Simulation summary

wurtzite-type AlN with zinc substituted on 8.33% and silicon on 8.33% of the cation sites, (0001) epitaxial film, 0% biaxial strain, alloy modeled by one Al₄₀Zn₄Si₄N₄₈ SQS by GGA-PBEsol (remark: not checked against measurements) => open-circuit LA velocity along c, vL^D 10.34 km s⁻¹
wurtzite AlN with substitutional Be (4.17% of cations) and substitutional O (4.17% of anions), 0 GPa, Al₄₆Be₂N₄₆O₂ quasirandom supercell, single configuration by HSE => open-circuit LA velocity along c, vL^D 11.16 km s⁻¹